When the band of the O-H stretch of hydrogen-bonded OH bonded to two Hf (the higher in wavenumber of 2 such; one mode per cell) at the reacting site after the step O-H* + Hf(OMe)4 → O-Hf(OMe)3* + MeOH on hydroxylated m-HfO₂(1̄11) with 2.3 terminal and 2.3 bridging OH groups per nm² (supercell cross-section 1.3 nm²) is calculated with r2SCAN+rVV10 (remark: such values missed their lab check in r2SCAN+rVV10; the product may have lower forms; rough for a hydrogen-bonded group), the anharmonic vibrational frequency in the Morse approximation is 3244 cm⁻¹. When the band of the O-H stretch of weakly hydrogen-bonded OH bonded to three Mg (3 modes per cell) at the reacting site after the step O-H* + SiMe3(NMe2) → O-SiMe3* + HNMe2 on hydroxylated MgO(111), with 13.1 bridging OH per nm² (supercell cross-section 0.9 nm²) is calculated with r2SCAN+rVV10 (remark: such values missed their lab check in r2SCAN+rVV10; the product may have lower forms; rough for a hydrogen-bonded group), the anharmonic vibrational frequency in the Morse approximation is 3752 cm⁻¹. When the band of the O-H stretch of hydrogen-bonded OH bonded to three Al (5 modes per cell) on hydroxylated α-Al2O3(1-102), with 4.1 terminal OH and 4.1 bridging OH per nm² (1.2 nm² cell) is calculated with r2SCAN+rVV10 (remark: such values missed their lab check in r2SCAN+rVV10; rough for a hydrogen-bonded group), the anharmonic vibrational frequency in the Morse approximation is 2520 cm⁻¹. We ran r2SCAN+rVV10 on the band of the N-H stretch of weakly hydrogen-bonded NH bonded to two Si (one mode per cell) at the reacting site before the step N-H* + Hf(NEtMe)4 → N-Hf(NEtMe)3* + HNEtMe on β-Si3N4(0001) with 6.0 NH2 and 6.0 NH per nm² (1.5 nm² cell) (remark: such values missed their lab check in r2SCAN+rVV10; rough for a hydrogen-bonded group) and found that its anharmonic vibrational frequency in the Morse approximation is 3222 cm⁻¹. When the band of the O-H stretch of hydrogen-bonded OH bonded to Si (the higher in wavenumber of 2 such; one mode per cell) at the reacting site before the step O-H* + Hf(NEtMe)4 → O-Hf(NEtMe)3* + HNEtMe on SiO₂ (amorphous, surface OH: 4.1 nm⁻²) (supercell cross-section 1.5 nm²) is calculated with r2SCAN+rVV10 (remark: such values missed their lab check in r2SCAN+rVV10; one small patch, and a learned potential made the glass; rough for a hydrogen-bonded group), the anharmonic vibrational frequency in the Morse approximation is 3388 cm⁻¹.